Calculated properties

compound	space group	method	remark	result	experiment
trigonal Nb$_{5}$S$_{8}$	No. 149	r2SCAN+rVV10	the magnetic order is undecided	largest atomic magnetic moment 1.07 μ_B; magnetization 0.02 T; magnitude of the spin polarisation of the Fermi-level density of states 27 %; energetic preference for ferromagnetism over the lowest-lying alternative ordering -6 meV per magnetic atom	-
rhombohedral LaGdO$_{2}$	No. 166	r²SCAN	-	largest atomic magnetic moment 6.86 μ_B; magnetization 0.00 T; magnitude of the spin polarisation of the Fermi-level density of states 0.00 %; energetic preference for ferromagnetism over the lowest-lying alternative ordering -9 meV per magnetic atom	-
MnGeN2	Pna21	r2SCANh	-	largest atomic magnetic moment 3.97 μ_B; magnetization 0.00 T; energetic preference for ferromagnetism over the lowest-lying alternative ordering -176 meV per magnetic atom	ordered moment 3.5 μB (for Mn, 298 K)
trigonal NiAl$_{2}$S$_{4}$	No. 164	r2SCAN+rVV10	-	largest atomic magnetic moment 1.43 μ_B; magnetization 0.00 T; energetic preference for ferromagnetism over the lowest-lying alternative ordering -3 meV per magnetic atom	-